First-principles data

We ran DFT (PBEsol) on the (100) surface of SrCuGa2Al in I-4m2 (6.3 Å film) and found that its specific surface energy is 1.1 J m⁻². When the neutral nitrogen interstitial (N_i) in CaFe4Al8 intermetallic in C2/m (pure-element reservoirs, 26-atom supercell) is calculated with MACE-MPA-0 (machine-learned potential), the defect formation enthalpy ΔHf is -0.4 eV. When Zn substituting for Ga (site 1 of 2) in Ga2B3N5 in Cm (1 in 6) is calculated with vdW-DF-cx (remark: doubtful), the total magnetic moment per cell is 0.332 μB and the largest on-site spin moment is 0.069 μB. When AgCu3Au4Sn4 in C2/m is calculated with r2SCAN meta-GGA, the atomic volume is 19 Å3/atom. We ran MS1 on antimony on the germanium site (Sb_Ge) in inverse Heusler Mn2CoGe in F-43m (1-in-8 replacement) (remark: doubtful: it includes the strain energy of another functional's geometry) and found that its energy of substitution is 1.2 eV. We ran DFT (PBEsol) on Mn substituting for V (10-fold site) in SrV3O7 in Pmmn (1 in 12) and found that its total magnetic moment per cell is 14 μB and its largest on-site spin moment is 2.334 μB. We ran r2SCAN+SOC on C substituting for O (6-fold site) in Ba3SrTa2O9 in P-3m1 (11.1% C) and found that its computed maximum gap around the Fermi energy is 0.642 eV and its computed energy separation between the highest filled and lowest empty states is 0.642 eV. When Cs2NaMnH6 (cesium sodium manganese hydride) in P-3m1 is calculated with r2SCAN meta-GGA, the lattice parameter a is 6.274 Å and the c lattice constant is 5.558 Å.